Simulation summary

Q: What does RPBE//r2SCAN+rVV10 give for the etch step (*O)3SiH + HF(g) → (*O)3SiF + H2(g) (HF replacing H) on α-cristobalite SiO2(101) with 4.9 Si-H per nm² (1.63 nm² supercell) (remark: not checked against measurements)?
A: The adsorption energy before reaction (negative if bound) is -0.03 eV, the reaction energy (from the separated reactants to the separated products) is -1.24 eV, the reaction energy (from the separated reactants to the adsorbed products, before desorption) is -1.20 eV and the desorption energy of the gaseous product is -0.04 eV.

Task: estimate the rev-vdW-DF2//r2SCAN+rVV10 result for the reaction H2O(g) → OH* + H* (dissociative adsorption) at neighbouring atoms of two dimers in one row (bare Si and bare Si) on otherwise H-terminated Si(001)-(2×1) (surface cell area 2.36 nm²) (remark: not checked against measurements).
Answer: adsorption energy before reaction (negative if bound) -0.80 eV and reaction energy (from the separated reactants to the product) -2.81 eV